[DFT (LDA)] CaF2-type cobalt disilicide: lowest Γ-point phonon frequency excluding acoustic modes (imaginary reported as negative) = 345.5 cm^-1